First-principles data

1. NbMoCo2Si2 (space group Pmn21, #31): PET-OMat-S (machine-learned potential) Voigt–Reuss–Hill shear modulus 120.4 GPa, Hill-averaged Young's modulus 305.9 GPa, max. Γ phonon freq. (computed cell) 431.1 cm-1, enthalpy of mixing ΔH_mix from the Pnma end members NbCoSi and MoCoSi -5.808 meV per atom, νH 0.271, speed of sound (longitudinal, polycrystalline) 7.050 km s⁻¹
2. MgZnCdHgTe4 (space group I-4, #82): r²SCAN Voigt–Reuss–Hill shear modulus 16.13 GPa, Hill-averaged Young's modulus 42.87 GPa, c11 54.69 GPa, c12 35.18 GPa, c13 35.07 GPa, c33 55.40 GPa
3. Sc6CuTeSe (space group P-6, #174): MACE-MPA-0 (machine-learned potential) Voigt–Reuss–Hill shear modulus 35.30 GPa, Hill-averaged Young's modulus 90.57 GPa, max. Γ phonon freq. (computed cell) 212.1 cm-1, enthalpy of mixing ΔH_mix from the P-62m end members Sc6CuTe2 and Sc6CuSe2 8.354 meV per atom, νH 0.283, speed of sound (longitudinal, polycrystalline) 4.955 km s⁻¹
4. Rb2PtC6N6 (space group P-31m, #162): PBEsol Voigt–Reuss–Hill shear modulus 4.96 GPa, Hill-averaged Young's modulus 13.41 GPa, c11 19.84 GPa, c12 12.02 GPa, c13 13.48 GPa, c33 17.31 GPa
5. CoPt4Pd (space group P4/mmm): PET-OMat-S (machine-learned potential) Voigt–Reuss–Hill shear modulus 67.22 GPa, Hill-averaged Young's modulus 181.7 GPa, c11 352.3 GPa, c12 114.0 GPa, c13 161.9 GPa, c33 259.5 GPa
6. Pt4CuAl3 (space group Fmmm, #69): EAM (force field) (remark: doubtful: it relaxed to a cell whose proportions differ from the given one's by over 8%) Voigt–Reuss–Hill shear modulus 55.84 GPa, Hill-averaged Young's modulus 152.8 GPa, c11 258.9 GPa, c12 177.4 GPa, c13 166.5 GPa, c33 218.1 GPa
7. Zn2Hg2S3Se (space group Pm, #6): Stillinger-Weber (force field) Voigt–Reuss–Hill shear modulus 24.31 GPa, Hill-averaged Young's modulus 65.47 GPa, max. Γ phonon freq. (computed cell) 444.5 cm-1, νH 0.346, speed of sound (longitudinal, polycrystalline) 4.033 km s⁻¹, aggregate shear-wave velocity VS 1.955 km s⁻¹
8. Ir6Zn3AlGa2 (space group Cmmm, #65): SevenNet-0 (machine-learned potential) Voigt–Reuss–Hill shear modulus 36.16 GPa, Hill-averaged Young's modulus 103.0 GPa, max. Γ phonon freq. (computed cell) 303.9 cm-1, enthalpy of mixing ΔH_mix from the P4/mmm end members Ir2ZnAl and Ir2ZnGa 2.899 meV per atom, νH 0.425, speed of sound (longitudinal, polycrystalline) 4.321 km s⁻¹
9. ScGe3 (space group Cmcm, #63): SevenNet-l3i5 (machine-learned potential) Voigt–Reuss–Hill shear modulus 31.27 GPa, Hill-averaged Young's modulus 83.09 GPa, νH 0.329, speed of sound (longitudinal, polycrystalline) 4.590 km s⁻¹, aggregate shear-wave velocity VS 2.318 km s⁻¹, Debye characteristic temperature from elastic data 291.2 K
10. ZrTiSn (space group P-62m, #189): MACE-MPA-0 (machine-learned potential) Voigt–Reuss–Hill shear modulus 46.89 GPa, Hill-averaged Young's modulus 123.1 GPa, c11 167.5 GPa, c12 88.53 GPa, c13 88.76 GPa, c33 129.7 GPa
11. Y3Sc2SiTe5 (space group C2/m, #12): MACE-MPA-0 (machine-learned potential) Voigt–Reuss–Hill shear modulus 31.59 GPa, Hill-averaged Young's modulus 77.67 GPa, max. Γ phonon freq. (computed cell) 282.9 cm-1, enthalpy of mixing ΔH_mix from the C2/m end members Sc5SiTe5 and Y5SiTe5 11.67 meV per atom, νH 0.229, speed of sound (longitudinal, polycrystalline) 4.178 km s⁻¹
12. MgHfO3 (space group R-3, #148): SevenNet-l3i5 (machine-learned potential) Voigt–Reuss–Hill shear modulus 68.62 GPa, Hill-averaged Young's modulus 177.5 GPa, c11 273.3 GPa, c12 126.3 GPa, c13 76.79 GPa, c33 207.3 GPa
13. SrBe2P2 (space group I4/mmm, #139): PBEsol Voigt–Reuss–Hill shear modulus 42.32 GPa, Hill-averaged Young's modulus 106.9 GPa, c11 183.9 GPa, c12 12.95 GPa, c13 38.73 GPa
14. Tl3Sb2AsTe6 (space group C2/m, #12): PBEsol (remark: doubtful: it relaxed to a cell whose proportions differ from the given one's by over 8%) Voigt–Reuss–Hill shear modulus 21.88 GPa, Hill-averaged Young's modulus 54.93 GPa, max. Γ phonon freq. (computed cell) 142.0 cm-1, enthalpy of mixing ΔH_mix from the R-3m end members TlAsTe2 and TlSbTe2 4.275 meV per atom, νH 0.255, speed of sound (longitudinal, polycrystalline) 2.985 km s⁻¹
15. ZrCuGe (space group I4/mmm, #139): PET-OMAD-S (machine-learned potential) Voigt–Reuss–Hill shear modulus 77.65 GPa, Hill-averaged Young's modulus 195.0 GPa, c11 209.8 GPa, c12 108.2 GPa, c13 77.27 GPa, c33 252.2 GPa
16. Cs3F2Cl (space group P-3m1, #164): PBEsol Voigt–Reuss–Hill shear modulus 8.87 GPa, Hill-averaged Young's modulus 23.30 GPa, c11 30.35 GPa, c12 14.37 GPa, c13 16.84 GPa
17. ZrMnIn3 (space group P2/m, #10): PET-OMat-S (machine-learned potential) (remark: not the ground state) Voigt–Reuss–Hill shear modulus 34.28 GPa, Hill-averaged Young's modulus 87.91 GPa, max. Γ phonon freq. (computed cell) 185.8 cm-1, enthalpy of mixing ΔH_mix from the P4/m end members Mn2In3 and Zr2In3 6.271 meV per atom, νH 0.282, speed of sound (longitudinal, polycrystalline) 3.837 km s⁻¹
18. Mg3PdAu5Zn3 (space group Imm2): SevenNet-0 (machine-learned potential) (remark: doubtful: it relaxed to a cell whose proportions differ from the given one's by over 8%) Voigt–Reuss–Hill shear modulus 6.71 GPa, Hill-averaged Young's modulus 19.68 GPa, max. Γ phonon freq. (computed cell) 227.8 cm-1, νH 0.466, speed of sound (longitudinal, polycrystalline) 3.057 km s⁻¹, aggregate shear-wave velocity VS 0.773 km s⁻¹
19. RhPt2Pd8 (space group C2/m): PET-OMat-S (machine-learned potential) Voigt–Reuss–Hill shear modulus 52.21 GPa, Hill-averaged Young's modulus 142.8 GPa, νH 0.367, speed of sound (longitudinal, polycrystalline) 4.317 km s⁻¹, aggregate shear-wave velocity VS 1.978 km s⁻¹, Debye characteristic temperature from elastic data 267.9 K
20. CoPdNi4 (space group P4mm, #99): MACE-MPA-0 (machine-learned potential) Voigt–Reuss–Hill shear modulus 94.25 GPa, Hill-averaged Young's modulus 245.1 GPa, c11 340.1 GPa, c12 106.2 GPa, c13 169.3 GPa, c33 270.6 GPa
21. Cs3InBr4 (space group I4/mmm, #139): LDA Voigt–Reuss–Hill shear modulus 9.05 GPa, Hill-averaged Young's modulus 24.04 GPa, c11 54.80 GPa, c12 6.86 GPa, c13 7.65 GPa, c33 55.73 GPa
22. Mo2NiPd11Zn2 (space group I4/mmm, #139): PET-OMat-S (machine-learned potential) Voigt–Reuss–Hill shear modulus 70.45 GPa, Hill-averaged Young's modulus 185.6 GPa, max. Γ phonon freq. (computed cell) 233.5 cm-1, enthalpy of mixing ΔH_mix from the P4/mmm end members MoPd6Zn and MoNi6Zn -2.947 meV per atom, νH 0.317, speed of sound (longitudinal, polycrystalline) 4.917 km s⁻¹
23. ScHfZrZn3 (space group I4/mmm, #139): PET-MAD-S 1.6 (machine-learned potential) Voigt–Reuss–Hill shear modulus 28.73 GPa, Hill-averaged Young's modulus 78.29 GPa, max. Γ phonon freq. (computed cell) 240.5 cm-1, enthalpy of mixing ΔH_mix from the P4/mmm end members ScZr2Zn3 and ScHf2Zn3 2.530 meV per atom, νH 0.362, speed of sound (longitudinal, polycrystalline) 4.136 km s⁻¹
24. Rb2Li2SeTe (space group P4mm, #99): PBEsol Voigt–Reuss–Hill shear modulus 12.75 GPa, Hill-averaged Young's modulus 31.99 GPa, c11 42.44 GPa, c12 9.43 GPa, c13 14.73 GPa, c33 33.13 GPa
25. BeZn3SeTe3 (space group Cm, #8): SevenNet-l3i5 (machine-learned potential) Voigt–Reuss–Hill shear modulus 20.78 GPa, Hill-averaged Young's modulus 54.37 GPa, νH 0.308, speed of sound (longitudinal, polycrystalline) 3.792 km s⁻¹, aggregate shear-wave velocity VS 1.996 km s⁻¹, Debye characteristic temperature from elastic data 222.8 K
26. Mg2Cd3S4Se (space group R3m): PET-OMat-S (machine-learned potential) Voigt–Reuss–Hill shear modulus 17.64 GPa, Hill-averaged Young's modulus 47.50 GPa, c11 80.18 GPa, c12 39.65 GPa, c13 34.38 GPa, c33 85.90 GPa
27. ordered Mg0.2Cd0.8Se (space group Cm, #8): PET-OMat-S+D3(BJ) (machine-learned potential) Voigt–Reuss–Hill shear modulus 14.37 GPa, Hill-averaged Young's modulus 39.32 GPa, νH 0.368, speed of sound (longitudinal, polycrystalline) 3.662 km s⁻¹, aggregate shear-wave velocity VS 1.672 km s⁻¹, Debye characteristic temperature from elastic data 184.6 K
28. Ni6Sn4InBi (space group Amm2, #38): SevenNet-l3i5 (machine-learned potential) Voigt–Reuss–Hill shear modulus 27.65 GPa, Hill-averaged Young's modulus 76.36 GPa, max. Γ phonon freq. (computed cell) 235.7 cm-1, enthalpy of mixing ΔH_mix from the Cmcm end members Ni3Sn2In and Ni3Sn2Bi 1.757 meV per atom, νH 0.381, speed of sound (longitudinal, polycrystalline) 4.018 km s⁻¹
29. In2HfSiO7 (space group Cm, #8): SevenNet-l3i5+D3(BJ) (machine-learned potential) Voigt–Reuss–Hill shear modulus 39.62 GPa, Hill-averaged Young's modulus 106.1 GPa, νH 0.339, speed of sound (longitudinal, polycrystalline) 5.191 km s⁻¹, aggregate shear-wave velocity VS 2.561 km s⁻¹, Debye characteristic temperature from elastic data 357.7 K
30. Mg4Nb4Fe3RuNi4 (space group P-43m): PET-OMat-S (machine-learned potential) Voigt–Reuss–Hill shear modulus 52.74 GPa, Hill-averaged Young's modulus 140.7 GPa, max. Γ phonon freq. (computed cell) 339.7 cm-1, enthalpy of mixing ΔH_mix from the F-43m end members MgNbRuNi and MgNbFeNi 0.807 meV per atom, νH 0.334, speed of sound (longitudinal, polycrystalline) 5.475 km s⁻¹
31. Sr2Ag3ZnAl4 (space group P-4m2, #115): PET-OMAD-S (machine-learned potential) Voigt–Reuss–Hill shear modulus 26.71 GPa, Hill-averaged Young's modulus 69.98 GPa, c11 102.7 GPa, c12 26.90 GPa, c13 50.36 GPa, c33 93.49 GPa
32. YbPt3 (space group Pm-3m, #221): PET-OMat-S (machine-learned potential) Voigt–Reuss–Hill shear modulus 70.51 GPa, Hill-averaged Young's modulus 186.5 GPa, c11 240.4 GPa, c12 142.6 GPa, c44 90.10 GPa, νH 0.323